r2SCAN meta-GGA run on cubic Mg6SiO8 (space group Fm-3m), gold incorporated on the magnesium sublattice, 1 of 12 replaced (remark: doubtful) finished: total spin magnetic moment of the cell = 0.500 Bohr magnetons, largest local magnetic moment (spin contribution) = 0.268 Bohr magnetons
HSE06 hybrid DFT run on trigonal Al3PdCa3Ge2 (space group P31m), arsenic incorporated on the germanium sublattice, 1 of 6 replaced finished: density of electronic states g(E) within roughly 0.4 eV on either side of the Fermi level = 0.248 states/eV per atom
DFT-LDA run on monoclinic Mo2W4C3 (space group Cm), (010) slab, 18.0 Å thick film (remark: doubtful: it includes the strain energy of another functional's geometry) finished: surface formation energy = 3.7 J/m²
r2SCAN meta-GGA run on orthorhombic HgMg3S4 (space group Pmn2_1), silver incorporated on the magnesium sublattice (site 2 of 2), 1 of 12 replaced finished: calculated largest Eg near the Fermi energy = 2.046 eV, calculated energy gap between occupied and unoccupied states = 0.176 eV